First-principles data

formula & symmetry & case & method & result \\
\hline
intermetallic CrIr$_{3}$ & Pm$\bar{3}$m & - & WC & DOS within ~0.4 eV of E$_{F}$ 0.771 states/eV per atom; spin polarization near E$_{F}$ 37.12 %; largest single-site spin moment (m$_{max}$) 1.626 μ_B \\
In5P2N2Sb & Cm & - & PBEsol & DOS within ~0.4 eV of E$_{F}$ 0.129 states/eV per atom \\
YNiB$_{2}$ (yttrium nickel boride) & Amm2 & - & PBEsol+SOC & DOS within ~0.4 eV of E$_{F}$ 0.562 states/eV per atom \\
ZrFePt2 & C2/m, No. 12 & - & r²SCAN & DOS within ~0.4 eV of E$_{F}$ 0.473 states/eV per atom; spin polarization near E$_{F}$ -54.85 %; maximum phonon frequency at Γ (simulation cell) 222.1 cm^-1; largest single-site spin moment (m$_{max}$) 2.707 μ_B \\
Ga$_{3}$N$_{2}$Sb & Cm & - & r²SCAN+SOC & DOS within ~0.4 eV of E$_{F}$ 0.166 states/eV per atom \\
Co2CuIn & P4/mmm & - & r²SCAN & DOS within ~0.4 eV of E$_{F}$ 0.614 states/eV per atom; spin polarization near E$_{F}$ -50.38 %; maximum phonon frequency at Γ (simulation cell) 261.4 cm^-1; largest single-site spin moment (m$_{max}$) 1.807 μ_B \\
BaSr3In4N4 & I4mm & - & r²SCAN+SOC & DOS within ~0.4 eV of E$_{F}$ 0.185 states/eV per atom; SrInN–BaInN mixing energy (P4/nmm endmembers as reference) 16.51 meV/atom \\
Pt$_{5}$Se$_{6}$Te$_{4}$ & P3m1 & at 0.5 GPa & HSE06+D3(BJ) & DOS within ~0.4 eV of E$_{F}$ 0.240 states/eV per atom \\
intermetallic Ag$_{3}$Au$_{2}$Sn & C2 & - & r²SCAN & DOS within ~0.4 eV of E$_{F}$ 0.256 states/eV per atom; maximum phonon frequency at Γ (simulation cell) 147.5 cm^-1; Au$_{5}$Sn–Ag$_{5}$Sn mixing energy (R32 endmembers as reference) -40.00 meV/atom \\
Ti$_{3}$GaN$_{2}$ (titanium gallium nitride) & P6$_{3}$/mmc & - & PBEsol & DOS within ~0.4 eV of E$_{F}$ 0.475 states/eV per atom; VRH shear modulus G 131.0 GPa; VRH Young's modulus 321.3 GPa; elastic stiffness constant C$_{11}$ 364.5 GPa; elastic stiffness constant C$_{12}$ 89.51 GPa; elastic stiffness constant C$_{13}$ 129.4 GPa \\
MoZr$_{2}$N (molybdenum zirconium nitride) & C2/m & - & HSE06 & DOS within ~0.4 eV of E$_{F}$ 0.537 states/eV per atom \\
intermetallic TiMo$_{2}$Al$_{9}$ & Fmmm & - & r²SCAN & DOS within ~0.4 eV of E$_{F}$ 0.343 states/eV per atom \\